According to r2SCAN with semicore states, an O atom (bonded to 1 Ga and 2 Zn at 1.77 to 1.91 Å) in amorphous InGaZnO4 (cooled at 270 K/ps) (defect-free, quenched sample 5) (remark: such values missed their lab check; a learned potential made the glass) has a C_Q (e²qQ/h) of ¹⁷O of 4.05 MHz.